Computed values

Si2CGe (Pmn2_1), uniaxial strain ε = +2.4% along [010] by DFT (LDA) → volume 14.3 Å³ per atom
MgCd2STe2 (Cm) by DFT (LDA) → volume 29.0 Å³ per atom